Calculated properties

When the (010) surface of Cd3S2Te (Imm2) (6.4 Å film) is calculated with r²SCAN, the γ_surf is 0.47 J/m².

We ran r²SCAN on the (010) surface of Y2RhSn (P2_1/m) (5.8 Å film) and found that its γ_surf is 1.24 J/m².

When the (0001) surface of V2Ru (P-3m1) (13.3 Å film) is calculated with r2SCAN+D3(BJ), the γ_surf is 3.52 J/m².

We ran r²SCAN on the (101) surface of CaMnSb2 (P4/nmm) (7.9 Å film) (remark: not the ground state; doubtful: it includes the strain energy of another functional's geometry) and found that its γ_surf is 0.73 J/m².

We ran PBEsol on the (110) surface of Sc2Ag2Al (Cmmm) (8.4 Å film) and found that its γ_surf is 1.61 J/m².

When the (100) surface of YNbIr2Sb2 (Pmn2_1) (8.9 Å film) is calculated with rVV10 (remark: doubtful: it includes the strain energy of another functional's geometry), the γ_surf is 1.57 J/m².

We ran r²SCAN on the (100) surface of CsLiCdTe2 (I-4m2) (11.5 Å film) and found that its γ_surf is 0.40 J/m².

When the (110) surface of RuRh2NiAl4 (P4mm) (10.5 Å film) is calculated with SevenNet-0 (machine-learned potential), the γ_surf is 1.77 J/m².

When the (11-20) surface of Ga3AlP3Sb (R3m) (6.0 Å film) is calculated with HSE06, the γ_surf is 0.73 J/m².

When the (110) surface of MgZr (P4/nmm) (10.8 Å film) is calculated with EAM (force field), the γ_surf is 1.11 J/m².

When the (010) surface of TaNb2Mo3 (Amm2) (9.6 Å film) is calculated with PBEsol, the γ_surf is 3.40 J/m².

When the (100) surface of PtPd6Au2 (C2/m) (12.5 Å film) is calculated with MACE-MPA-0 (machine-learned potential), the γ_surf is 1.46 J/m².

When the (10-10) surface of Ti5Co (P6_3/mmc) (4.7 Å film) is calculated with HSE06 (remark: doubtful: it includes the strain energy of another functional's geometry), the γ_surf is 1.77 J/m².

We ran r²SCAN on the (010) surface of Mg2Rh3Si (Cmmm) (6.3 Å film) and found that its γ_surf is 1.89 J/m².

When the (110) surface of La3Zn2Al (P4/mmm) (5.2 Å film) is calculated with HISS+SOC (remark: doubtful: it includes the strain energy of another functional's geometry), the γ_surf is 0.87 J/m².

When the (11-20) surface of ordered Ta1.5Nb0.5CN (P-6m2) (7.4 Å film) is calculated with r²SCAN, the γ_surf is 2.91 J/m².